Task: estimate the r2SCAN meta-GGA result for silver interstitial in methylated silica glass (SiCOH) with two methyls per three silicon atoms (q = 0, average of the lowest-energy sites of the cells) (remark: this method missed its lab check; the glass is a bond-switching model).
Answer: distance from Ag to its nearest neighbor 2.80 angstrom

Q: What does r2SCAN meta-GGA give for Ag_i in amorphous Zn₂SiO₄ (q = +2, average of the lowest-energy sites of the cells) (remark: this method missed its lab check; a learned potential made the glass)?
A: The distance from Ag to its nearest neighbor is 2.12 angstrom.